Calculated properties

Crystal, Symmetry, Case, Method, Remark, Result
tetragonal FeMoV₂, #123, "Ni substituting for Fe (Ni_Fe), 1 in 8", r2SCAN+rVV10, "doubtful: the cells may be in different spin or electronic states, so their differences needn't come from the stated change", density of states within about 0.4 eV of the Fermi level 0.683 states/eV per atom; spin polarisation near the Fermi level 3.71 %; net spin moment of the cell 2.489 μB; largest spin moment on one atom 2.363 μB
tetragonal SnVTi, #139, "(001) surface, 14.3 Å film", PBEsol, -, surface energy 1.04 J/m2
monoclinic Al₂Ga₃P₂Sb₃, #8, "(010) surface, 8.3 Å film", r2SCAN, -, computed smallest direct gap 1.248 eV
monoclinic ordered WS₁.₅Te₀.₅, #10, -, BEEF-vdW, -, volume 21.3 Å³/atom
tetragonal NiIr₉Fe₂, #123, "neutral Ni vacancy (V_Ni), 48-atom cell", r2SCAN, -, density of states within about 0.4 eV of the Fermi level 1.033 states/eV per atom; spin polarisation near the Fermi level 13.95 %; net spin moment of the cell 31.26 μB; largest spin moment on one atom 3.225 μB
orthorhombic PdRaO₂, #63, "Sr substituting for Ra (Sr_Ra), 25% Sr", r2SCAN, -, computed widest gap near the Fermi level 1.028 eV; computed gap between filled and empty levels 1.028 eV
orthorhombic GaZr₃O, #63, "neutral Zr vacancy (V_Zr) (14-fold site), 30-atom cell", r2SCAN, doubtful: a label or description may not fit the structure that was computed, mean outward shift of the defect site's first shell of neighbours 0.107 Å
tetragonal Ag₅Zr₃, #123, "(110) surface, 11.8 Å film", HISS, -, work function 4.21 eV
orthorhombic CdMgSTe, #24, "As substituting for S (As_S), 1 in 8", DD-r2SCANH, -, computed gap between filled and empty levels 1.335 eV; net spin moment of the cell 1 μB; largest spin moment on one atom 0.455 μB
rhombohedral Nb₃TaTi₃C₇, #160, -, r2SCAN+SOC, -, density of states within about 0.4 eV of the Fermi level 0.290 states/eV per atom
orthorhombic NiCo₄Ru, #38, -, r2SCAN, -, lattice constant a 4.090 Å; lattice constant b 2.518 Å; lattice constant c 13.12 Å; density 9.718 g/cm³; mean distance to the nearest neighbour 2.465 Å; shortest distance between two atoms 2.439 Å
orthorhombic In₅Lu₃, #65, -, HSE12+SOC, -, volume 24.6 Å³/atom
monoclinic Cd₃BeSeTe₃, #8, -, HSE06, -, mean distance from Cd to its 4 nearest neighbours 2.778 Å
MgHgZn2Te4, P3m1, -, PET-OMat-S+D3(BJ) (machine-learned potential), -, energy of formation -0.39 eV/atom
NbCoCuIn, F-43m, "(110) surface, 10.8 Å film", HISS+SOC, -, work function 4.62 eV
AuInBi, P63mc, -, PET-OMat-S (machine-learned potential), -, volume 27.7 Å³/atom
Nb2IrRh, P4/mmm, "neutral H interstitial, 32-atom cell, from the pure elements", HSE06, doubtful: it includes the strain energy of another functional's geometry, defect formation energy -0.17 eV
orthorhombic Ga₃In₂As₂Sb₃, #44, "(100) surface, 8.6 Å film", vdW-DF3-opt1, -, computed smallest direct gap 0.363 eV
monoclinic Cd₆Se₅Te, #6, "Ga substituting for Cd (Ga_Cd) (site 5 of 6), 1 in 12", SevenNet-l3i5+D3(BJ) (machine-learned potential), -, substitution energy 0.05 eV
monoclinic FeV₂S₄, #12, -, PET-OMat-S (machine-learned potential), -, energy of formation -0.82 eV/atom
Sc3Zr, P4/mmm, "(110) surface, 11.3 Å film", PBEsol, -, density of states within about 0.2 eV of the Fermi level 1.823 states/eV per atom
monoclinic ordered In₀.₆Ga₀.₄As, #5, "(100) surface, 18.7 Å film", mBEEF, -, ionization energy 4.77 eV
IrPd2Te6, P-31m, "neutral Pd vacancy, 27-atom cell, from the pure elements", PBEsol, -, defect formation energy 1.54 eV
tetragonal Ni₅Ir₄, #139, "(100) surface, 7.8 Å film", HSE06, -, density of states within about 0.2 eV of the Fermi level 0.469 states/eV per atom; spin polarisation near the Fermi level 6.13 %; largest spin moment on one atom 1.196 μB
rhombohedral In₅N₂PAs₂, #160, -, PET-OMAD-S (machine-learned potential), without LO-TO splitting, top optical phonon 514 cm-1
rhombohedral RhFe₇, #166, -, MGGAC, -, density of states within about 0.4 eV of the Fermi level 0.660 states/eV per atom; spin polarisation near the Fermi level -60.09 %; largest spin moment on one atom 2.873 μB
trigonal ULi₂N₂, #164, "(101̄1) surface, 10.5 Å film", LDA, -, density of states within about 0.2 eV of the Fermi level 1.069 states/eV per atom; spin polarisation near the Fermi level 65.99 %; largest spin moment on one atom 1.329 μB
monoclinic PdMoSe₄, #14, -, PBEsol, -, volume 19.0 Å³/atom
MnAg2Au6Cu2, C2/m, -, r2SCAN, -, volume 16.3 Å³/atom
rhombohedral Sc₂SiSe, #166, -, r2SCAN, -, lattice constant a 3.848 Å; lattice constant c 19.32 Å; density 3.961 g/cm³; mean distance to the nearest neighbour 2.718 Å; mean distance from Se to its 6 nearest neighbours 2.798 Å
rhombohedral InCs₃F₄, #160, -, PET-MAD-S 1.6+D3(BJ) (machine-learned potential), -, shear modulus (Hill average) 9.34 GPa; Young's modulus (Hill average) 24.67 GPa; elastic constant C11 36.06 GPa; elastic constant C12 17.94 GPa; elastic constant C13 16.36 GPa; elastic constant C33 33.34 GPa
hexagonal ordered Hf₀.₅Ti₀.₅N, #194, -, PBEsol, -, density of states within about 0.4 eV of the Fermi level 0.148 states/eV per atom